DFT results

[r²SCAN] strontium calcium thallium arsenide SrCa₂Tl₂As₄ (space group C2/m, no. 12), on the lattice of SrCa2In2As4 (remark: doubtful: the gap is so narrow that the bands may be crossed or inverted): calculated bandgap energy = 0.1 eV
[LMBJ] Cd3ZnS4 (space group R3m): calculated bandgap energy = 2.7 eV
[HSE06] gallium carbide Ga₂C (space group P6₃/mmc, no. 194) (remark: doubtful): calculated bandgap energy = 0.3 eV
[r²SCAN] NbTi2Mo3 (space group Amm2): calculated bandgap energy = 0.0 eV
[HISS] MgCu3B (space group Amm2): calculated bandgap energy = 0.0 eV
[HSE06+D3(BJ)] palladium tin sulfide PdSnS₄ (space group C2/m, no. 12): calculated bandgap energy = 1.0 eV
[PBEsol+SOC] antifluorite Li₂Po: calculated bandgap energy = 1.2 eV
[LC-ωPBE] LuSb₂O₄Cl (space group P4/mmm, no. 123): calculated bandgap energy = 6.4 eV
[HISS] Sn₃S₂Se₂Te₂ (space group P3m1, no. 156), on the lattice of Pt3S2Se2Te2: calculated bandgap energy = 0.0 eV
[HSE06] Rh₃NiGa₂ intermetallic (space group P3̄m1, no. 164), +1.5% shear strain between [0001] and [11-20]: calculated bandgap energy = 0.0 eV
[mTASK] ordered In₀.₅Al₀.₅S (space group Cc, no. 9): calculated bandgap energy = 2.1 eV
[HSE06] YCo intermetallic (space group P2₁/m, no. 11): calculated bandgap energy = 0.0 eV
[HSE06] marcasite FeS2 (space group Pnnm): calculated bandgap energy = 2.2 eV
[DD-PBE0] Cs3Au3P2 (space group R-3m), +0.75% uniaxial strain along [11-20]: calculated bandgap energy = 2.0 eV
[DD-r2SCANH+SOC] La3YTeSe3At4 (space group Cm): calculated bandgap energy = 2.8 eV
[OFR2] PbZn₃SSe₃ (space group Pmm2, no. 25), on the lattice of PbCd3SSe3: calculated bandgap energy = 0.8 eV
[HISS] CuInGe2O6 (space group R3) (remark: doubtful): calculated bandgap energy = 1.7 eV
[PBEsol+DMFT] Ti₃Cu intermetallic (space group Fm3̄m, no. 225), on the lattice of Ti3Ir: calculated bandgap energy = 0.0 eV
[HSE06] francium gold sulfide FrAuS (space group Cmcm, no. 63): calculated bandgap energy = 2.6 eV
[HSE06] MgZr6Al (space group P4/mmm): calculated bandgap energy = 0.0 eV
[r²SCAN] B1 CdS, +2% biaxial strain in the (001) plane: calculated bandgap energy = 0.5 eV [experiment: unstrained CdS (hexagonal (greenockite)): band gap 2.42 eV (direct)]
[DD-r2SCANH] GeBiTe₃ (space group R3̄, no. 148), +3% uniaxial strain along [1-100]: calculated bandgap energy = 0.8 eV
[vdW-DF3-opt2] AuPd intermetallic (space group Pmmn, no. 59), on the lattice of AuCu: calculated bandgap energy = 0.0 eV
[RS-DDH] CS14 (space group R-3m), at 3 GPa: calculated bandgap energy = 3.7 eV
[LAK] HgBe₃S₂Se₂ (space group Pmm2, no. 25), +0.8% biaxial strain in the (001) plane: calculated bandgap energy = 1.9 eV
[MS-B86bl] iridium carbide IrC₂ (space group Immm, no. 71): calculated bandgap energy = 0.0 eV
[WC] CoFeB2 (space group Amm2): calculated bandgap energy = 0.0 eV
[mBJ] wurtzite ZnS (space group P6₃mc, no. 186), -1.5% uniaxial strain along [1-100]: calculated bandgap energy = 3.8 eV [experiment: unstrained ZnS (2H, P63mc): band gap 3.91 eV (2 K, gap at Gamma)]
[rev-vdW-DF2] cesium rubidium aluminum chloride Cs₂RbAlCl₆ (space group Fm3̄m, no. 225): calculated bandgap energy = 4.5 eV
[HSE06] K₃Sr₃P₂Sb (space group P6̄2m, no. 189): calculated bandgap energy = 0.9 eV
[MS-B86bl] AgInGeS₄ (space group I4̄, no. 82): calculated bandgap energy = 1.8 eV
[TM] tantalum indium sulfide TaInS₂ (space group P6̄m2, no. 187), +2.4% uniaxial strain along [0001]: calculated bandgap energy = 0.0 eV